Calculated properties

| Compound | Space group | Functional | Result |
|---|---|---|---|
| V2N | P42/mnm | DFT-PBEsol | density of states N(E) averaged over approximately E_F ± 0.2 eV 0.899 states/eV per atom |
| cubic BaBiO3 | No. 225 | DFT-PBEsol | density of states N(E) averaged over approximately E_F ± 0.2 eV 0.119 states/eV per atom; energy per atom referenced to the C2/m structure 30.07 meV/atom |